compound	space group	system	method	remark	mass-weighted atomic displacement between the relaxed +1 and 0 charge states [amu^½ Å]	largest shift in atomic position between the relaxed +1 and 0 charge states [Å]
monoclinic hafnium oxide	P21/c	defect pair of an oxygen monovacancy and hafnium-site barium (VO–BaHf), on the O site with 3 Hf neighbours at a mean 2.08 Å, net spin 1 μB at charge +1 and 0 μB at charge 0	HISS	one charge is never the lowest (negative U)	3.01	0.29